- amorphous In-Zn oxide (In:Zn = 5:1), O atom (bonded to 3 In and 1 Zn; 2.70 Å from the defect) at an O vacancy (charge +2; the missing O was bonded to 4 In; nearest metals In at 2.3 Å, In at 2.5 Å, In at 2.6 Å, In at 2.7 Å and Zn at 3.2 Å): LAK on r2SCAN geometries (remark: such values missed their lab check; a learned potential made the glass) nuclear quadrupole coupling constant C_Q of ¹⁷O -2.28 MHz